With r2SCAN ΔSCF, we obtain for a Ta atom (bonded to 6 N at 2.16 to 2.37 Å and 2 Ta at 2.75 to 2.78 Å; 4.3 Å into the electrode from the electrode's outer plane) in a stack of TaN(001)/a-HfO2/TaN(001) (+4.8 O/nm²) (remark: atoms' shifts narrowly missed their lab check; one small model of the interface; the stack has a lower, rebuilt form) a ΔEB(Ta 4f) relative to TaF5 vapor (solid referred to the Fermi level, vapor to the vacuum level) of -11.90 eV and a Ta 4f binding energy shift relative to the average peak position in the electrode interior of -0.04 eV.